Computed values

compound & space group & case & theory & remark & surface energy [J/m²] \\
\hline
Ca3InN3 & P63/m & (0001) surface, 7.5 Å film & DFT-PBEsol & - & 0.60 \\
Hf₄AuGeN₂ & P6̄m2 & (112̄0) slab, 8.0 Å thick layer & DFT (LDA) & doubtful: it includes the strain energy of another functional's geometry & 2.33 \\
Sc₂SnN & R3̄m & (112̄0) slab, 6.5 Å thick layer & SevenNet-l3i5 (machine-learned potential) & - & 0.93 \\
Fr2TaOCl5 & I4mm & (100) surface, 14.2 Å film & r2SCAN+D3(BJ)-ATM & doubtful: it includes the strain energy of another functional's geometry & 0.15 \\
CoNiAs & F-43m & (110) surface, 5.7 Å film & DFT-r2SCAN & - & 1.49 \\
AgSnBi & R3̄m & (112̄0) slab, 9.0 Å thick layer & SevenNet-l3i5 (machine-learned potential) & - & 0.30 \\
Cd₄HgS₃Te₂ & Cm & (010) slab, 8.6 Å thick layer & PET-OMat-S (machine-learned potential) & - & 0.21 \\
CoCuIn₃ & P3m1 & (112̄0) slab, 4.4 Å thick layer & DFT-r2SCAN & - & 0.96 \\
PtAuAg₂ & C2/m & (010) slab, 4.2 Å thick layer & EAM (force field) & - & 1.50 \\
Pb5CdS6 & P-3m1 & (10-10) surface, 10.7 Å film & DFT-PBEsol & - & 0.48 \\
strontium iron niobate & P2₁/c & (010) slab, 5.6 Å thick layer & DFT-r2SCAN & not the ground state & 1.04 \\
KIrS₂ & P3̄m1 & (112̄0) slab, 14.7 Å thick layer & DFT-HSE06 & - & 0.91 \\